With r²SCAN, we obtain for Y2Mo2Si2C [C2/m, #12] an EFG V_zz (Y) of 2.09 ×10²¹ V/m², a quadrupole asymmetry parameter for yttrium of 0.17, an EFG V_zz (Mo) of -9.77 ×10²¹ V/m², a quadrupole asymmetry parameter for molybdenum of 0.63, an unsigned quadrupole coupling constant (QCC) of Mo of 5.20 MHz and a highest NQR transition frequency for Mo of 1.46 MHz.

With r²SCAN, we obtain for Ti2CrIr2CuAl2 [P-4m2, #115] an EFG V_zz (Ti) of 0.30 ×10²¹ V/m², a quadrupole asymmetry parameter for titanium of 0.20, an unsigned quadrupole coupling constant (QCC) of Ti of 1.77 MHz, a highest NQR transition frequency for Ti of 0.379 MHz, an EFG V_zz (Cr) of 0.54 ×10²¹ V/m² and a quadrupole asymmetry parameter for chromium of 0.61.

With r²SCAN, we obtain for Ca5Ge2As6 [Pbam, #55] an EFG V_zz (Ge) of -4.44 ×10²¹ V/m², a quadrupole asymmetry parameter for germanium of 0.13, an unsigned quadrupole coupling constant (QCC) of Ge of 21.1 MHz and a highest NQR transition frequency for Ge of 3.50 MHz.

Calculations on hafnium niobium gallium carbide (Hf4Nb2Ga3C3) [C2/c, #15] with r²SCAN yield an EFG V_zz (Nb) of 3.30 ×10²¹ V/m², a quadrupole asymmetry parameter for niobium of 0.34, an unsigned quadrupole coupling constant (QCC) of Nb of 25.5 MHz and a highest NQR transition frequency for Nb of 4.21 MHz.